DFT results

Calculations on the gas-phase silylation Cu(P(CH3)3)Cp + SiH4 → Cu(P(CH3)3)(SiH3) + CpH with transition-state theory with Eckart tunneling on ωB97M-V//ωB97X-D3(BJ) (remark: not checked against measurements) yield a log10 of the reaction probability per collision (100 °C, high-pressure limit) of -21.5, a log10 of the reaction probability per collision (200 °C, high-pressure limit) of -17.9, a log10 of the reaction probability per collision (300 °C, high-pressure limit) of -15.5 and a log10 of the reaction probability per collision (400 °C, high-pressure limit) of -13.8.
Calculations on H₂O(ads) on a-HfO₂, OH site density 6.7 /nm² (coverage 0.84 per nm², intact) with ωB97M-V//r2SCAN+rVV10 (remark: not checked against measurements; one small patch, and a learned potential made the glass) yield an adsorption energy (negative if bound) of -0.90 eV.
With scalar-relativistic ωB97M-V, we obtain for an isolated pair of neutral Ge and Zr atoms (lowest electronic state found, spin-unrestricted) (remark: unlike r2SCAN's) a net number of unpaired spins (1.5 Å apart) of 0.00 and a net number of unpaired spins (1.6 Å apart) of 0.00.
Calculations on the third transition state in the aqueous cleavage of the Si-N bond of Si(NH2)2(OH)-NHSiH3 (a cluster model of silicon nitride) by HF with HCl (3 further explicit waters, etchant at 1 mol/L, its parts already together, associative path; at this point: H transfer) with ωB97M-V/SMD//B3LYP-D4 yield a Si-N Wiberg bond order (bond to the leaving group) of 0.62, an intrinsic atomic orbital charge on the central Si of 1.80 e and an intrinsic atomic orbital charge on the leaving N of -1.16 e.
With scalar-relativistic CCSD(T), we obtain for an isolated neutral Sc–Cs atom pair (lowest electronic state found, head-on collision, by centre-of-mass energy) (remark: not checked against measurements) a distance of closest approach (at 1000 eV) of 0.614 Å and a distance of closest approach (at 3000 eV) of 0.427 Å.
With r2SCAN + defect scattering theory, we obtain for a P interstitial defect in platinum silicide (Pnma) (remark: not checked against measurements; the crystal distorts easily, so it may depend on the cell; another form has nearly the same energy) a residual resistivity in the dilute limit (averaged over directions) of 46.5 μΩ cm per at.%.
Calculations on a 5-atom Al cluster on bare Ge(100), with buckled dimers (p(2×2)) (lowest form found, unreacted with the surface) with r2SCAN+rVV10 (remark: this method missed its lab check; an atom lies within the surface; a much lower form may have been missed; rests on an intact structure that is metastable against reacting with the surface; the flat form isn't level) yield an energy to detach one atom as an isolated adatom of 0.87 eV.
Calculations on an isolated neutral Sc–Mo atom pair (lowest electronic state found, relative to the separate atoms) with scalar-relativistic r2SCAN (remark: not checked against measurements) yield an interaction energy (0.6 Å apart) of 875.4 eV, an interaction energy (0.7 Å apart) of 521.0 eV, an interaction energy (0.8 Å apart) of 305.2 eV, an interaction energy (0.9 Å apart) of 181.2 eV, an interaction energy (1 Å apart) of 111.0 eV and an interaction energy (1.1 Å apart) of 68.59 eV.
With RPBE ΔSCF on r2SCAN+rVV10 geometries, we obtain for a C atom (in C10H31N5Ta, which has no bond to the surface; bonded to 3 H and N; one of 10 alike) of reacted Ta(NMe2)5 (turned into C10H31N5Ta (with H from the slab, with no bond to the surface)) on Ru(0001) slab with H adatoms in threefold fcc sites at full monolayer coverage (coverage 0.99 per nm²) (remark: its lab check passed, but had no case like this; other products may be lower; the hole is probably overscreened in this small cell; a charge-transfer final state, so the main line may lie higher) a core-level C 1s binding energy (from the Fermi level, calibrated to one measured line) of 286.58 eV.
With r2SCAN + Boltzmann transport, we obtain for (110) face of Os₂Al₃-type Ru₂Al₃ with an isolated Cl adatom in each surface cell (155 Å² surface cell) (remark: this method missed its lab check on pure metals) a diffuseness 1 - p of electron scattering (share of drift momentum lost, 0 if specular) of 0.527, an added resistivity times thickness per surface of a thick film (averaged over current directions) of 26.87 μΩ cm nm, an added resistivity times thickness per surface of a thick film (current along [1-10]) of 18.50 μΩ cm nm, an added resistivity times thickness per surface of a thick film (current along [001]) of 35.22 μΩ cm nm, a diffuse-scattering cross-section per defect of 16.9 Å² and a rise in resistivity times thickness over the clean surface's, scaled to one defect per nm² of 8.62 μΩ cm nm.
Calculations on the reaction O-[C4H12NSi]* + MoCp2H2 → O-MoH(C5H5)2* + [C4H12NSi]H (MoCp2H2 = bis(cyclopentadienyl)dihydridomolybdenum) at a full inhibitor layer of bis(dimethylamino)dimethylsilane (bound by SiMe2(NMe2)2 + H* → SiC4H12N* + C2H7N; 2.1 per nm²) on amorphous SiO₂ with 4.1 OH/nm² (1.45 nm² cell) with HSE06-D3(BJ)//r2SCAN+rVV10 (remark: not checked against measurements; from a constrained structure, not a true saddle; one patch of a glass that a learned potential made; the slab has a lower form) yield a transition-state energy (relative to the separated reactants) of 3.29 eV and an activation barrier (from the adsorbed state) of 4.17 eV.
Calculations on the reaction SiH3(nBu) → SiH2(nBu)* + H* (SiH3(nBu) = butylsilane) on amorphous Al₂O₃ with 7.2 OH/nm² (1.11 nm² cell, gas at 10 Pa) with transition-state theory on HSE06-D3(BJ)//r2SCAN+rVV10 (remark: r2SCAN+rVV10 missed its lab check on sticking probabilities; includes a surface proton's move; one patch of a glass that a learned potential made; the slab has a lower form; with estimated vibrations) yield a log10 of the rate constant of the reaction from the adsorbed state in s⁻¹ (250 °C) of 2.0.
With LAK with a full core hole on r2SCAN geometries, we obtain for an O atom (neighbours Ga at 1.89 Å (which has 5 O), Zn at 1.97 Å (4 O), Zn at 2.08 Å (5 O), In at 2.18 Å (5 O)) in In-Ga-Zn oxide (amorphous, 1:1:2 metal atomic ratio) (defect-free, quenched sample 4, 1 eV broadening, energy scale calibrated to ZnO's measured peak) (remark: such values missed their lab check; a learned potential made the glass) an onset of the O K-edge absorption (where the cross-section reaches 0.25 Mb) of 531.96 eV, a centroid of the O K-edge absorption (over 528 to 548 eV) of 538.80 eV, a peak energy of the O K-edge absorption (1st of 4 peaks) of 533.9 eV, a peak energy of the O K-edge absorption (2nd of 4 peaks) of 535.5 eV, a peak energy of the O K-edge absorption (3rd of 4 peaks) of 539.2 eV and a peak energy of the O K-edge absorption (4th of 4 peaks) of 541.7 eV.
With r2SCAN-D4//ωB97X-D3(BJ), we obtain for the gas-phase dissociation C2F5CH=CH2 → CF3CFCHCH2 + F (parent molecule: 3,3,4,4,4-pentafluoro-1-butene) (remark: not checked against measurements) a bond dissociation energy at 0 K of 4.16 eV.
With HISS, we obtain for H_i in a-In-Ga-Zn-O (In:Ga:Zn = 5:1:3) (168-atom sample no. 5, Fermi level at the conduction band minimum, against ½H2) (remark: a learned potential made the glass; the activation energy is too high, to judge by measurements) a lowest formation energy plus long-range migration barrier (charge +1) of 0.31 eV.
Calculations on Ta_5 cluster on uncovered β-Mo₂N(001) (lowest form found, unreacted with the surface) with PBEsol (remark: the same calculation in r2SCAN+rVV10 missed its lab check; rests on an intact structure that is metastable against reacting with the surface) yield a binding energy per atom against isolated adatoms (positive if bound) of 0.73 eV, an energy to detach one atom as an isolated adatom of 0.89 eV, an energy per atom relative to the bulk metal of 1.14 eV, a binding energy per atom against free atoms (positive if bound) of 7.80 eV and an energy to split into adsorbed clusters of 3 and 2 atoms of 2.00 eV.
Calculations on a C atom (in C6H18N3Sn; bonded to 3 H and N; one of 6 alike) of the adsorbed product of the step O-H* + Sn(NMe2)4 → O-Sn(NMe2)3* + HNMe2 on hydroxylated wurtzite ZnO(0001) surface with 5.6 OH per nm² in bridge sites (coverage 0.92 per nm²) with PBEsol ΔSCF on r2SCAN+rVV10 geometries (remark: not checked against measurements; the slab has an unscreened polarization field; the product may have lower forms) yield a core-level C 1s binding-energy shift (relative to C bonded to 3 H and N in gaseous Sn(NMe2)4) of -1.99 eV.
With PBEsol, we obtain for V_PtV_Al in platinum dialuminide (Fm3̄m) (remark: not checked against measurements) a binding energy (positive if they attract) (Al vacancy and Pt vacancy) of 0.35 eV.
Calculations on an In atom (bonded to 5 O; 2.62 Å from the defect) at an O vacancy holding two H (charge +2; as one H on metal and a hydroxyl; the missing O was bonded to 3 In; nearest metals In at 2.1 Å, In at 2.5 Å, Zn at 2.8 Å, In at 2.9 Å and Zn at 3.4 Å) in In-Ga-Zn oxide (amorphous, 4:2:3 metal atomic ratio) with LAK on r2SCAN geometries (remark: such values missed their lab check, which had only other elements; a learned potential made the glass) yield a quadrupole coupling C_Q of ¹¹⁵In of 237 MHz.
With RPBE-D3//r2SCAN+rVV10, we obtain for CO2 adsorbed on bare monoclinic ZrO2(-111) (coverage 0.75 per nm², intact) an adsorption energy (negative if bound) of -0.51 eV.
With RPBE, we obtain for the (307)[010] symmetric tilt grain boundary in C11b WSi2 (remark: not checked against measurements; the cut leaves faces that lie above the crystal's plain ones) a work of separation of 3.34 J/m².
With ωB97M-V//PBE0-D3(BJ), we obtain for the gas-phase reaction Te(NEtMe)2 + NH3 → Te(NH2)(NEtMe) + HNEtMe (remark: not checked against measurements; the barrier from the reactants' complex may be much higher) an activation enthalpy at 298 K (one step, from separated reactants) of 77.7 kJ/mol, a Gibbs energy of activation at 298 K and 1 bar (one step, from separated reactants) of 123 kJ/mol, a Gibbs energy of activation at 500 K and 1 bar (one step, from separated reactants) of 154 kJ/mol and a Gibbs energy of activation at 700 K and 1 bar (one step, from separated reactants) of 185 kJ/mol.
Calculations on an anatase TiO₂ supercell of 8 formula units with 2 Ti replaced by B and 1 O vacancy (lowest arrangement found, stress-free, space group P1) with PBEsol (remark: not checked against measurements; the anatase cell is probably only metastable) yield a lowest zone-center optical phonon (23-atom cell, no LO-TO splitting) of 73 cm-1 and a highest zone-center optical phonon (23-atom cell, no LO-TO splitting) of 1406 cm-1.
Calculations on H interstitial in amorphous In-Ga-O (In:Ga = 2:1) (Fermi level at the conduction band minimum, against ½H2) with HISS (remark: a learned potential made the glass; not checked against measurements) yield a standard deviation over sites of the formation energy (charge +1) of 0.24 eV and a standard deviation over sites of the formation energy (charge -1, counting only the hydride at -1) of 0.39 eV.
Calculations on Ge_1 on Mo(110) with PBEsol (remark: the same calculation in r2SCAN+rVV10 missed its lab check on barriers) yield a hopping diffusion barrier in the easiest direction of 0.624 eV.
With HSE06 (partly with r2SCAN force constants) + T-matrix and Boltzmann transport, we obtain for Ge on Be's site in wurtzite BeO (P63mc) (neutral, 1e20 defects/cm³) (remark: the same calculation in r2SCAN missed its lab check) a mean phonon-defect scattering rate from the mass change alone (3 THz) of 4.1 ns⁻¹, a mean phonon-defect scattering rate from the mass change alone (4 THz) of 24 ns⁻¹, a mean phonon-defect scattering rate from the mass change alone (6 THz) of 390 ns⁻¹, a mean phonon-defect scattering rate from the mass change alone (8 THz) of 100 ns⁻¹, a mean phonon-defect scattering rate from the mass change alone (12 THz) of 51 ns⁻¹ and a mean phonon-defect scattering rate from the mass change alone (16 THz) of 73 ns⁻¹.
With optB88-vdW//rev-vdW-DF2, we obtain for SiBr₂Cl* on tetragonal MoSi₂(110) (Mo/Si termination) (remark: the same calculation in rev-vdW-DF2 missed its lab check) a formation energy (against HCl(g), SiH4(g), HBr(g) and H2(g)) of -4.49 eV.
With r2SCAN, we obtain for a suspended (001)-oriented film, 1.14 nm in thickness, of tantalum phosphide (I4₁md) (8 atomic layers, unlike faces with the top one Ta-terminated, 300 K, current along the more conductive in-plane <100> axis, by projection on atomic spheres) (remark: magnetic here, unlike the bulk, perhaps spuriously; functionals differ widely on its moments) a share of the ballistic conductance (layer 1 from the top, Ta) of 30.2 %, a share of the ballistic conductance (layer 2 from the top, P) of 1.8 %, a share of the ballistic conductance (layer 3 from the top, Ta) of 19.6 %, a share of the ballistic conductance (layer 4 from the top, P) of 2.4 %, a share of the ballistic conductance (layer 5 from the top, Ta) of 18.3 % and a share of the ballistic conductance (layer 6 from the top, P) of 2.6 %.
With PBE0-D3(BJ)/SMD//B3LYP-D4, we obtain for aqueous Ti-O scission with the HF/H₃O⁺ pair as the etchant (Ti(OH)₃-OTi(OH)₃ cluster for TiO₂) (3 further explicit waters, etchant at 1 mol/L, its parts already together, a path on which the metal first binds the new group) (remark: this method missed its lab check; the change with temperature is unreliable; the metal has fewer neighbors than in many solids, so may react far more easily than its film; the metal may hold too few waters; ωB97M-V's barriers on metals are below measured ones; forms with a further bridge, which can be much lower, were left out) a log10 of the Eyring rate per bond in s⁻¹ (80 °C, 1 mol/L of preassociated etchant) of 5.7.
With HSE06 on r2SCAN geometries, we obtain for a Ga atom (bonded to 4 O; 1.55 Å from the defect) at an O vacancy (charge +2; the missing O was bonded to 1 In and 2 Ga; nearest metals Ga at 1.6 Å, Ga at 2.1 Å, In at 2.3 Å, In at 3.3 Å and Zn at 3.6 Å) in amorphous InGaZnO₄ generated with a cooling rate of 270 K/ps (remark: such values missed their lab check; a learned potential made the glass; includes a lasting rearrangement of the glass) a quadrupole coupling C_Q of ⁷¹Ga of -14.9 MHz.
With ωB97M-V//PBE0-D3(BJ), we obtain for the gas-phase reaction SeHBr → Se + HBr (remark: not checked against measurements) a reaction enthalpy at 298 K of 153.3 kJ/mol, a Gibbs energy of reaction at 298 K and 1 bar of 123 kJ/mol, a Gibbs energy of reaction at 500 K and 1 bar of 103 kJ/mol and a Gibbs energy of reaction at 700 K and 1 bar of 82 kJ/mol.
With a collision-limit estimate on ωB97M(2)//PBE0-D3(BJ), we obtain for the gas-phase reaction TeCl(hmds) → TeCl + hmds (hmds: bis(trimethylsilyl)amido) (remark: not checked against measurements; spin-orbit coupling is treated only roughly) a log10 of an upper bound on the high-pressure rate constant in s⁻¹ (200 °C) of -9.9, a log10 of an upper bound on the high-pressure rate constant in s⁻¹ (300 °C) of -4.7 and a log10 of an upper bound on the high-pressure rate constant in s⁻¹ (400 °C) of -1.1.